Calculated properties

NiCo$_{2}$RhRu in No. 8 by PET-OMat-S (machine-learned potential) => isotropic shear modulus μ (Hill approximation) 104.4 GPa, isotropic Young's modulus in the Voigt–Reuss–Hill (VRH) scheme 259.2 GPa, frequency of the highest optical mode at Γ in the computed cell 245.1 cm^-1, ΔH$_{mix}$ relative to RuRhCo$_{3}$ (Cm) and RuRhNi$_{3}$ (Cm) 8.580 meV atom⁻¹, Poisson's ratio (Voigt–Reuss–Hill average) 0.241, longitudinal wave velocity of the polycrystalline aggregate 5.407 km s⁻¹
AlAuS$_{2}$ in No. 12 by hybrid DFT (HSE06) => isotropic shear modulus μ (Hill approximation) 33.40 GPa, isotropic Young's modulus in the Voigt–Reuss–Hill (VRH) scheme 88.70 GPa, Poisson's ratio (Voigt–Reuss–Hill average) 0.328, longitudinal wave velocity of the polycrystalline aggregate 4.604 km s⁻¹, S-wave velocity of the polycrystalline material 2.331 km s⁻¹, Debye temperature (elastic) 289.2 K
Cd$_{2}$Pd$_{3}$MnTi$_{2}$ in No. 69 by PET-OMat-S (machine-learned potential) => isotropic shear modulus μ (Hill approximation) 31.93 GPa, isotropic Young's modulus in the Voigt–Reuss–Hill (VRH) scheme 85.42 GPa, frequency of the highest optical mode at Γ in the computed cell 228.6 cm^-1, Poisson's ratio (Voigt–Reuss–Hill average) 0.338, longitudinal wave velocity of the polycrystalline aggregate 3.826 km s⁻¹, S-wave velocity of the polycrystalline material 1.894 km s⁻¹
CdMgTeS in No. 8 by MACE-MPA-0+D3(BJ) (machine-learned potential) => isotropic shear modulus μ (Hill approximation) 13.69 GPa, isotropic Young's modulus in the Voigt–Reuss–Hill (VRH) scheme 37.45 GPa, ΔH$_{mix}$ relative to MgCdTe$_{2}$ (Cm) and MgCdS$_{2}$ (Cm) 43.79 meV atom⁻¹, Poisson's ratio (Voigt–Reuss–Hill average) 0.367, longitudinal wave velocity of the polycrystalline aggregate 3.901 km s⁻¹, S-wave velocity of the polycrystalline material 1.786 km s⁻¹
Al$_{4}$Ni$_{2}$HfY in No. 38 by PET-OMat-S (machine-learned potential) => isotropic shear modulus μ (Hill approximation) 62.18 GPa, isotropic Young's modulus in the Voigt–Reuss–Hill (VRH) scheme 156.8 GPa, Poisson's ratio (Voigt–Reuss–Hill average) 0.260, longitudinal wave velocity of the polycrystalline aggregate 5.574 km s⁻¹, S-wave velocity of the polycrystalline material 3.172 km s⁻¹, Debye temperature (elastic) 411.9 K
ZrHf$_{5}$O$_{2}$ in No. 5 by MACE-MPA-0 (machine-learned potential) => isotropic shear modulus μ (Hill approximation) 69.87 GPa, isotropic Young's modulus in the Voigt–Reuss–Hill (VRH) scheme 185.2 GPa, frequency of the highest optical mode at Γ in the computed cell 388.8 cm^-1, ΔH$_{mix}$ relative to Zr$_{3}$O (P6322) and Hf$_{3}$O (P6322) -0.091 meV atom⁻¹, Poisson's ratio (Voigt–Reuss–Hill average) 0.325, longitudinal wave velocity of the polycrystalline aggregate 4.713 km s⁻¹
BiLuO$_{4}$ in No. 14 by DFT-PBEsol => isotropic shear modulus μ (Hill approximation) 54.06 GPa, isotropic Young's modulus in the Voigt–Reuss–Hill (VRH) scheme 141.4 GPa, Poisson's ratio (Voigt–Reuss–Hill average) 0.308, longitudinal wave velocity of the polycrystalline aggregate 4.509 km s⁻¹, S-wave velocity of the polycrystalline material 2.377 km s⁻¹
MgLaNO in Pca21 by SevenNet-l3i5 (machine-learned potential) => isotropic shear modulus μ (Hill approximation) 38.75 GPa, isotropic Young's modulus in the Voigt–Reuss–Hill (VRH) scheme 102.8 GPa, Poisson's ratio (Voigt–Reuss–Hill average) 0.326, longitudinal wave velocity of the polycrystalline aggregate 5.476 km s⁻¹, S-wave velocity of the polycrystalline material 2.782 km s⁻¹, Debye temperature (elastic) 368.2 K
Ti3Ir in Fm-3m by PET-OMAD-S (machine-learned potential) => isotropic shear modulus μ (Hill approximation) 38.37 GPa, isotropic Young's modulus in the Voigt–Reuss–Hill (VRH) scheme 106.7 GPa, elastic tensor component C$_{11}$ 201.3 GPa, elastic tensor component C$_{12}$ 142.8 GPa, elastic tensor component C$_{44}$ 46.01 GPa, Poisson's ratio (Voigt–Reuss–Hill average) 0.390
ZnCoTe2O6 in P21/c by MACE-MPA-0 (machine-learned potential) => isotropic shear modulus μ (Hill approximation) 38.68 GPa, isotropic Young's modulus in the Voigt–Reuss–Hill (VRH) scheme 102.2 GPa, frequency of the highest optical mode at Γ in the computed cell 650.6 cm^-1, ΔH$_{mix}$ relative to CoTeO$_{3}$ (Pnma) and ZnTeO$_{3}$ (Pnma) 5.355 meV atom⁻¹, Poisson's ratio (Voigt–Reuss–Hill average) 0.322, longitudinal wave velocity of the polycrystalline aggregate 4.854 km s⁻¹
CrMnFeNi5 in Immm by PET-OMat-S (machine-learned potential) => isotropic shear modulus μ (Hill approximation) 91.04 GPa, isotropic Young's modulus in the Voigt–Reuss–Hill (VRH) scheme 233.4 GPa, frequency of the highest optical mode at Γ in the computed cell 290.5 cm^-1, ΔH$_{mix}$ relative to CrFe$_{2}$Ni$_{5}$ (I4/mmm) and CrMn$_{2}$Ni$_{5}$ (I4/mmm) -2.209 meV atom⁻¹, Poisson's ratio (Voigt–Reuss–Hill average) 0.282, longitudinal wave velocity of the polycrystalline aggregate 5.999 km s⁻¹
Cu$_{9}$Ag$_{2}$AlNi$_{3}$ in No. 8 by PET-OMat-S (machine-learned potential) => isotropic shear modulus μ (Hill approximation) 44.01 GPa, isotropic Young's modulus in the Voigt–Reuss–Hill (VRH) scheme 119.4 GPa, frequency of the highest optical mode at Γ in the computed cell 315.4 cm^-1, ΔH$_{mix}$ relative to NiAgCu$_{3}$ (R3m) and NiAlCu$_{3}$ (R3m) -25.07 meV atom⁻¹, Poisson's ratio (Voigt–Reuss–Hill average) 0.357, longitudinal wave velocity of the polycrystalline aggregate 4.762 km s⁻¹